Simulation summary

- ZrHf3S2Se6 (space group Cm, No. 8), neutral v_Se defect (site 2 of 4), pure-element reservoirs, 36-atom supercell: SOGGA (remark: doubtful: it includes the strain energy of another functional's geometry) defect formation energy 2.82 eV
- RuKO3 (space group R-3m, No. 166): SevenNet-l3i5 (machine-learned potential) bulk modulus 65 GPa
- Ag2GeTe3(010) surface (space group Cmc21, No. 36), film thickness 11.4 Å: PBEsol+D3(BJ) ionization energy 4.97 eV
- Ni2PtMnN (space group P4/mmm, No. 123), Fe_Mn defect, 1 of 8 replaced: r2SCAN lattice constant a 3.805 Å, lattice constant c 7.742 Å, mean distance from the doped site to its 2 nearest neighbours 1.932 Å, change in volume per atom -0.289 %
- Al5Ni2Gd (space group C2/m, No. 12): PBEsol+DMFT largest lasting moment of a d shell in the paramagnet 0.028 μB, largest instantaneous moment of a d shell 0.937 μB, mass enhancement of the quasiparticles 1.056
- Sn3La5I (space group P63/mcm, No. 193), Te_I defect, 1 of 4 replaced: r2SCAN lattice constant a 9.782 Å, lattice constant c 7.197 Å, mean distance from the doped site to its 8 nearest neighbours 3.285 Å, change in volume per atom 0.333 %
- NbHfVC3(11-20) surface (space group P3m1, No. 156), film thickness 9.4 Å: HSE12s work function 3.64 eV
- PtHfGe (space group Pnma, No. 62): HSE06 volume 16.8 Å³/atom
- AgKF4 (space group I4/mcm, No. 140), O_F defect, 3.12% O-doped: PBEsol (remark: doubtful) computed widest gap near the Fermi level 0.509 eV
- Cu3YLa2O6 (space group C2/m, No. 12): PBEsol lattice constant a 15.58 Å, lattice constant b 3.711 Å, lattice constant c 7.055 Å, density 5.383 g/cm³, mean distance to the nearest neighbour 1.936 Å, β of the conventional cell 98.86 °
- TiSi6C7 (space group Imm2, No. 44): HSE06 computed widest gap near the Fermi level 2.007 eV, computed gap between filled and empty levels 2.007 eV
- AuNb8(100) surface (space group I4/mmm, No. 139), film thickness 14.5 Å: PBEsol density of states within about 0.2 eV of the Fermi level 1.115 states/eV per atom
- rutile-type RuO2(110) surface, film thickness 9.5 Å: MACE-MPA-0 (machine-learned potential) surface energy 1.12 J/m2
- PbCoRuO6 (space group P312, No. 149): r2SCAN density of states within about 0.4 eV of the Fermi level 0.386 states/eV per atom, spin polarisation near the Fermi level 58.09 %, largest spin moment on one atom 1.005 μB
- Co3Ti(10-10) surface (space group P63/mmc, No. 194), film thickness 10.9 Å: r²SCAN+rVV10 (remark: doubtful) net moment 0.81 μB/atom
- MgPd14In (space group P4/mmm): LDA density of states within about 0.4 eV of the Fermi level 1.225 states/eV per atom
- AgInSn (space group F-43m), Cd substituting for In, 1 in 8: r2SCAN (remark: doubtful) density of states within about 0.4 eV of the Fermi level 0.369 states/eV per atom
- Al2GaSc2N5 (space group R3m, No. 160), neutral v_Al defect (site 1 of 2), 40 atoms per supercell: PBEsol (remark: doubtful) net spin moment of the cell 0.413 μB, largest spin moment on one atom 0.137 μB
- MoW2Ta (space group Fm-3m, No. 225), neutral v_Ta defect, 32 atoms per supercell: AM05 density of states within about 0.4 eV of the Fermi level 0.593 states/eV per atom
- Hf2YN3, film with its surfaces parallel to the (11-20) planes, film thickness ~10 Å, plane indexed on the ordered lattice, Er replacing the outermost Y atoms: PBEsol mean distance to the nearest neighbour 2.191 Å, height between the outermost atoms 8.577 Å, distance from a replaced site to the nearest atom of the rest of the film 2.486 Å
- ScSbTe3(010) surface (space group Pnma, No. 62), film thickness 4.2 Å: HSE06 ionization energy 5.87 eV
- IrLaGe2(001) surface (space group Cmcm, No. 63), film thickness 4.4 Å: PBEsol surface energy 1.17 J/m2
- Au4LaBa3 (space group P4/mmm, No. 123): r²SCAN+SOC density of states within about 0.4 eV of the Fermi level 0.717 states/eV per atom
- IrRuO4 (space group Cmmm, No. 65): N12 density of states within about 0.4 eV of the Fermi level 0.523 states/eV per atom
- Au (space group Fm-3m), Rh substituting for Au, 1 in 27: vdW-DF2 (remark: doubtful: it includes the strain energy of another functional's geometry) substitution energy 0.34 eV
- BiNiTe (space group P3m1, No. 156): r²SCAN+rVV10 density of states within about 0.2 eV of the Fermi level 0.393 states/eV per atom, mean Fermi velocity 7.564 10⁵ m/s
- AlBa2SiP (space group P-1, No. 2), neutral P_Al defect, pure-element reservoirs, 30-atom supercell: HSE06 (remark: doubtful: it includes the strain energy of another functional's geometry) defect formation energy 0.20 eV
- Pb3SnS4 (space group Amm2), As substituting for S (next to 3 Pb and 2 Sn), 1 in 12: r²SCAN+rVV10 lattice constant a 8.590 Å, lattice constant b 4.074 Å, lattice constant c 11.72 Å, mean distance from the doped site to its 5 nearest neighbours 2.951 Å, change in volume per atom 1.066 %
- PdAg8 (space group I4/mmm), (100) surface, 8.6 Å film: r2SCAN mean distance to the nearest neighbour 2.814 Å, distance between the film's outermost nuclei 7.059 Å, shortest distance between two atoms 2.803 Å
- FeGeOSe (space group Pca21, No. 29): r2SCAN (remark: not the ground state) mean electron mass 0.91 m_e
- α-quartz GeO2 (space group P3121), (10-11) surface, 13.8 Å film: AM05 electron affinity 6.70 eV
- ZnCd5Se3Te3 (space group P3m1, No. 156), neutral v_Se defect (site 2 of 3), pure-element reservoirs, 36-atom supercell: PET-OMat-S (machine-learned potential) defect formation energy 3.13 eV